First-principles data

compound  space group  system  method  remark  work function Φ [eV]
monoclinic Cu1 La1 Pd1 Sn2  P21/m  (010) face, 13.4 Å thick  DFT-PBEsol  -  4.08
C1 Nb1 Ti2  -  (100) film, ~10 Å thick, indexed on the ordered crystal's axes  DFT-HSE06  -  4.09
tetragonal La1 Rh1 Sc1 Si2  I-4m2  (100) face, 8.3 Å thick  DFT-r2SCAN  -  3.40
orthorhombic Bi1 Ca1 Pd1  Pnma  (100) face, 3.7 Å thick  DFT-r2SCAN  -  3.42
Al1 Cu2  -  (001) film, t_film ≈ 8 Å, surface ∥ parent {0001}_hex, In replacing the outermost Al  TM  -  4.34
tetragonal As1 Np1 S1  P4/nmm  (100) face, 7.6 Å thick  SOGGA  -  3.70
orthorhombic Hf1 O8 Ti2 V1  Immm  (010) face, 9.8 Å thick  HISS  doubtful: the run may have ended in a false, metastable or unconverged electronic or spin state  6.37
Ti5O2  -  (001) film, about 8 Å thick, with Zr for the outermost Ti  rev-vdW-DF2  -  3.13
rhombohedral Au3 Cu1 Mg4  R-3m  (11-20) face, 6.8 Å thick  DFT-PBEsol  -  4.04
RhCo  P2/m  (001) surface, 12.6 Å film  DFT-PBEsol  -  5.11
tetragonal Pt1 Ta2  I4/mmm  (101) face, 13.7 Å thick  DFT-PBEsol  -  4.38
hexagonal Ga1 In2 Mg6  P-62m  (10-10) face, 20.8 Å thick  r2SCAN+SOC  -  3.96
orthorhombic Fe1 Ni2  Cmcm  (001) face, 5.2 Å thick  DFT-HSE06  doubtful: the cells may be in different spin or electronic states, so their differences needn't come from the stated change  4.43
TiPd2Zn3  P4mm  (110) surface, 9.0 Å film  DFT-HSE06  -  4.41
tetragonal Au1 Hf2 Rh2  P4/mbm  (100) face, 7.4 Å thick  DFT-HSE06  -  3.84
rhombohedral Al3 Cu2 Ni2  R3m  (11-20) face, 6.7 Å thick  MS0  -  4.29